Calculated properties

TASK run on VGeSb (P4/nmm, tetragonal) finished: density of states within about 0.2 eV of the Fermi level = 0.245 states/eV per atom
DFT-PBEsol run on Pt5Mn (C2/m, monoclinic), neutral platinum-on-manganese antisite defect, 36-atom supercell finished: mean outward shift of the defect site's first shell of neighbours = 0.029 Å, largest shift of a host atom = 0.047 Å
DFT (r2SCAN) run on AgLaAsF, (100) thin film, with a thickness of about 8 Å, orientation given in the ordered crystal's own axes finished: electron affinity = 3.6 eV
HSE06+D3(BJ) run on TeAsI (P21/m, monoclinic), neutral arsenic-on-iodine antisite defect, pure-element reservoirs, 24-atom supercell (remark: doubtful: it includes the strain energy of another functional's geometry) finished: formation energy = 2.8 eV
r2SCAN+SOC run on Ag3Pd12Ge (P4/mmm, tetragonal), neutral germanium-on-silver antisite defect (site 2 of 2), pure-element reservoirs, 32-atom supercell (remark: doubtful: it includes the strain energy of another functional's geometry) finished: formation energy = -1.7 eV
DFT (r2SCAN) run on Rh5Sc2B2Si (P4/mbm, tetragonal), aluminum at the boron position, on 1 of 8 sublattice sites finished: density of states within about 0.4 eV of the Fermi level = 0.263 states/eV per atom
PBEsol+D3 run on SnK2SeTe (P21/m, monoclinic) (remark: doubtful: it includes the strain energy of another functional's geometry) finished: formation energy = -0.9 eV per atom
DFT (r2SCAN) run on OsBaTeO6 (P312, trigonal), neutral neon interstitial defect, 27-atom supercell finished: calculated widest gap near the Fermi level = 0.534 eV, calculated gap between filled and empty levels = 0.132 eV
hybrid DFT (HSE06) run on Sc6O5 (C2/m, monoclinic), nitrogen at the oxygen position (site 3 of 3), on 1 of 15 sublattice sites finished: substitution energy = 1.3 eV
DFT-PBEsol run on CoAgAl2 (Fm-3m), neutral Al-on-Ag antisite, 32-atom cell finished: density of states within about 0.4 eV of the Fermi level = 0.539 states/eV per atom
DFT-PBEsol run on Pd5Ni7 (Cmmm) finished: density = 10.61 g/cm³, mean distance to the nearest neighbour = 2.505 Å, lattice constant a = 5.226 Å, lattice constant b = 15.75 Å, lattice constant c = 3.588 Å, mean distance from Pd to its 12 nearest neighbours = 2.626 Å
DFT (r2SCAN) run on RuCo5Cu2 (P-6m2), Mn substituting for Co (site 2 of 3), 20% Mn finished: density of states within about 0.4 eV of the Fermi level = 0.786 states/eV per atom, spin polarisation near the Fermi level = -38.70 %, net spin moment of the cell = 11.14 μB, largest spin moment on one atom = 3.241 μB
DFT (LDA) run on BiTeS2O (P4/nmm, tetragonal) finished: density of states within about 0.2 eV of the Fermi level = 0.183 states/eV per atom
r2SCAN+D3(BJ)-ATM+SOC run on ScMgSe2 (P-3m1, trigonal), sulfur at the selenium position (next to 3 Mg and 3 Sc), on 1 of 18 sublattice sites (remark: doubtful: it includes the strain energy of another functional's geometry) finished: substitution energy = -0.5 eV
DFT (r2SCAN) run on GaRu2Sc3 (P4/mmm, tetragonal), (101) facet, film thickness 12.2 Å finished: work function = 3.7 eV
WC run on W3Mo (P4/nmm) finished: density of states within about 0.2 eV of the Fermi level = 0.490 states/eV per atom
DFT (LDA) run on AlNaP2Se6 (C2, monoclinic), ultrathin sheet, 1 layer thick (remark: doubtful: it includes the strain energy of another functional's geometry) finished: formation energy = -0.4 eV per atom
DFT (r2SCAN) run on Cu3BeSe2Te2 (C2, monoclinic) finished: density of states within about 0.4 eV of the Fermi level = 0.577 states/eV per atom, energy of mixing from Be2SeTe and Cu2SeTe in the I-42d structure = 18.25 meV/atom
hybrid DFT (HSE06) run on Rb2HOBr (P21/m, monoclinic) finished: volume = 27 Å³ per atom
DFT (LDA) run on Fe2PdPt5 (I4/mmm) (remark: not the ground state) finished: formation energy = -0.1 eV per atom
DFT-PBEsol run on Bi2MgBa2 (Cmc21, orthorhombic) finished: bulk modulus = 29 GPa
DFT-PBEsol run on ZnCdMgTe3 (Cm, monoclinic), (010) facet, film thickness 6.7 Å finished: ionization potential = 5.4 eV
r2SCAN+SOC run on SnY2N (P63/mmc, hexagonal), (11-20) facet, film thickness 8.7 Å finished: density of states within about 0.2 eV of the Fermi level = 0.558 states/eV per atom
HISS run on Al4InP4As (R3m, rhombohedral) finished: calculated band gap = 2.2 eV
PET-MAD-S 1.6 (machine-learned potential) run on Ag2Te3 (Immm) finished: volume = 29 Å³ per atom
optPBE-vdW run on MoW2TaS8 (P1, triclinic), neutral sulfur vacancy (site 6 of 8), 24-atom supercell (remark: doubtful: the average over energy may be far from the value at the Fermi level itself, and can even change the other way) finished: density of states within about 0.4 eV of the Fermi level = 0.164 states/eV per atom
hybrid DFT (HSE06) run on SrCsN9 (C2/c, monoclinic), sulfur at the nitrogen position (site 2 of 5), on 1 of 36 sublattice sites finished: substitution energy = 0.7 eV
PET-MAD-S 1.6 (machine-learned potential) run on rubidium calcium fluoride (P4/mbm, tetragonal), (100) facet, film thickness 12.5 Å finished: surface energy = 0.6 J/m²
DFT (r2SCAN) run on Ru3HfC (Pm-3m, cubic), boron at the carbon position, on 1 of 8 sublattice sites finished: substitution energy = -0.8 eV
DFT-PBEsol run on WAl2O6 (P-31m, trigonal), neutral aluminum vacancy, pure-element reservoirs, 27-atom supercell finished: formation energy = 11.5 eV
DFT (r2SCAN) run on Al4GaInSb6 (P1, triclinic) finished: calculated widest gap near the Fermi level = 0.893 eV, calculated gap between filled and empty levels = 0.893 eV
hybrid DFT (HSE06) run on Al3B2As5 (Cm, monoclinic), germanium at the arsenic position (next to 2 Al and 2 B), on 1 of 25 sublattice sites finished: calculated widest gap near the Fermi level = 1.166 eV, calculated gap between filled and empty levels = 0.000 eV